Simulation summary

Calculations on W₃S₄Te₂ in Cm with rVV10 yield a harmonic average of the effective mass of holes over crystal directions of 0.869 m_0, a G_Hill of 31.35 GPa, a modulus of elasticity (Hill average) of 78.37 GPa and a Voigt-Reuss-Hill Poisson ratio ν_VRH of 0.250.
With HSE06, we obtain for AlMg₂NaSe₃S in Cm (remark: doubtful) a harmonic average of the effective mass of holes over crystal directions of 1.706 m_0.